Task: estimate the PET-OMat-S (machine-learned potential) result for Hf3ZnGa3 (C2/m).
Answer: modulus of rigidity (Hill average) 63.47 GPa, Young's modulus (Voigt–Reuss–Hill average) 161.3 GPa, Poisson's ratio (Voigt–Reuss–Hill average) 0.271, longitudinal acoustic velocity (polycrystalline average) 4.356 km/s, transverse sound velocity vt of the polycrystalline aggregate 2.442 km/s and elastic Debye temperature θD 308.4 K

Q: What does HISS give for FrLiZnPo2 (100) (I-4m2) (6.8 Å film)?
A: The calculated minimum direct band gap is 1.581 eV.

Q: What does PET-OMat-S (machine-learned potential) give for TiNbAl6 (C2/m) (remark: without LO-TO splitting)?
A: The highest phonon wavenumber at q = 0 (without LO–TO splitting) is 342 cm^-1.

Task: estimate the DFT-PBEsol result for a neutral H interstitial in RbKI2O6 (Pm) (30-atom cell).
Answer: total magnetic moment per cell 1 Bohr magnetons

Q: What does DFT-PBEsol give for a (001) surface slab of MoIrAl (about 11 Å thick ({10-10} on the underlying hexagonal axes))?
A: The a-axis lattice constant is 4.575 angstrom, the b lattice parameter is 5.094 angstrom, the average nearest-neighbor distance is 2.446 angstrom and the thickness between the outermost atoms is 10.18 angstrom.

Task: estimate the DFT (r2SCAN) result for Sc2RuNi (110) (Fm-3m) (4.4 Å film).
Answer: average nearest-neighbor distance 2.575 angstrom, slab thickness d between the centres of the outermost atoms 2.357 angstrom and min. internuclear distance 2.572 angstrom

Task: estimate the DFT (r2SCAN) result for the (11-20) surface of Nb2AuC (R3m) (4.7 Å film).
Answer: work function Φ 4.01 eV

Q: What does DFT-PBEsol give for Te-site Sb (Sb_Te) in Cu2ZnSiS2Te2 (C2) (1 in 8)?
A: The substitution energy E_sub is 0.90 eV.

Task: estimate the DFT (r2SCAN) result for TaSiGe (P3_112).
Answer: ΔEf -0.30 eV per atom

Q: What does hybrid DFT (HSE06) give for a neutral Te interstitial in La2BiSbTe2 (P-4m2) (24-atom cell)?
A: The calculated E_LUMO − E_HOMO is 0.000 eV.

Q: What does hybrid DFT (HSE06) give for MgPtNiAl (F-43m)?
A: The calculated VBM–CBM gap is 0.00 eV.

Task: estimate the DFT (r2SCAN) result for neutral Au on the Rh site (Au_Rh) in AuRhO2 (P6_3/mmc) (32-atom cell) (remark: doubtful: the moment doesn't fit the electron count, so bands are partly filled on this k-mesh).
Answer: calculated E_LUMO − E_HOMO 0.000 eV

Task: estimate the hybrid DFT (HSE06) result for the (110) surface of BaRu2O8 (C2/m) (14.1 Å film).
Answer: E_vac − E_VBM 7.14 eV

Q: What does hybrid DFT (HSE06) give for neutral interstitial As (As_i) in Sc3CAs (Cmcm) (30-atom cell, from the pure elements) (remark: doubtful: it includes the strain energy of another functional's geometry)?
A: The formation energy E_f is 1.60 eV.

Q: What does DFT-PBEsol give for ordered Ba1.5Ca0.5AuO2Cl (Pm)?
A: The transverse sound velocity vt of the polycrystalline aggregate is 1.603 km/s and the elastic Debye temperature θD is 187.8 K.

Q: What does hybrid DFT (HSE06) give for Al-site Zn (Zn_Al) (8-fold site) in Y3ScAl4 (P4/mmm) (1 in 16)?
A: The electronic DOS in a window of about ±0.4 eV centered on the Fermi energy is 0.340 states/eV per atom.

Task: estimate the DFT (r2SCAN) result for a (010) surface slab of MnPdTe4 (about 8 Å thick ({11-20} on the underlying hexagonal axes)).
Answer: total magnetic moment per atom 0.57 μB/atom

Q: What does DFT (r2SCAN) give for Sc2Ni6B (111) (Fm-3m) (4.3 Å film)?
A: The specific surface energy is 1.88 J m⁻².

Q: What does PET-OMat-S (machine-learned potential) give for TiAu2Al (P4/mmm)?
A: The mean atomic volume is 16.8 Å^3/atom.

Q: What does DFT-PBEsol give for CoNi2Cu (110) (P4/mmm) (7.0 Å film)?
A: The calculated VBM–CBM gap is 0.00 eV.

Task: estimate the MACE-MPA-0 (machine-learned potential) result for AuSnAs (100) (C2) (10.0 Å film).
Answer: specific surface energy 0.33 J m⁻²

Task: estimate the r2SCAN+D3(BJ) result for a 2D form of MoSeTe.
Answer: electron affinity χ 3.89 eV

Task: estimate the PBEsol+D3(BJ) result for ordered KIn0.5Ga0.5Te2 (I-4) (remark: doubtful: it relaxed to a cell whose proportions differ from the given one's by over 8%).
Answer: ΔEf -0.57 eV per atom

Task: estimate the DFT-PBEsol result for Cu-site Au (Au_Cu) (5-fold site) in Sr2MnCu3As4 (P-4m2) (6.67% Au) (remark: not the ground state).
Answer: electron spin polarization in an energy window around EF -15.59 %, total magnetic moment per cell 21.6 Bohr magnetons and maximum spin magnetic moment on a single atom 3.723 Bohr magnetons